[rev-vdW-DF2] benzotriazole adsorbed on bare TiN(100), coverage 0.86 per nm², intact (remark: the program warned about an electronic state): shortest adsorbate–surface N–Ti distance = 2.21 Å